Simulation summary

r²SCAN molecular dynamics predicts that one impact of a neutral 25 eV Kr atom on initially clean buckled-dimer Si(100)-p(2×2) with 13.5 F atoms added per nm² (incident along the normal, on a line that passes 0.72 Å from F 1.0 Å above the top and 1.81 Å from Si 0.2 Å below the top, slab at 0 K) (remark: one trajectory, not a mean) has a largest depth attained by Kr along the inward normal from the uppermost host atom (negative above it) of 0.83 Å, a minimum projectile–F distance along the trajectory of 1.78 Å and a minimum projectile–Si distance along the trajectory of 2.68 Å.